DFT results

| Formula | Space group | Case | Method | Remark | Result |
|---|---|---|---|---|---|
| Al2 As1 In2 P1 Sb2 | Cm | - | hybrid DFT (HSE06) | without LO-TO splitting | ω_max(Γ) 355 cm^-1 |
| Cs2 Li2 O4 Th1 | C2/m | - | hybrid DFT (HSE06) | - | theoretical lowest direct bandgap 5.154 eV; G_VRH 20.92 GPa; Young's modulus E in the Hill approximation 54.78 GPa; Poisson's ratio (Voigt–Reuss–Hill average) 0.309; polycrystalline P-wave velocity 3.544 km s⁻¹; polycrystalline transverse sound velocity 1.862 km s⁻¹ |
| Se1 Sn1 Te1 | P-3m1 | under biaxial strain of +3% in the (0001) plane, other dimensions fixed | rVV10 | - | mean nearest-neighbour (NN) spacing 3.042 Å; shortest Se–neighbor distance in the first coordination shell 2.981 Å; largest Se–ligand distance in the first coordination shell 3.371 Å |
| F1 Nb1 O3 Rb2 | I4mm | - | r2SCAN+D3(BJ)-ATM | doubtful | electron effective mass m* 0.46 m₀ |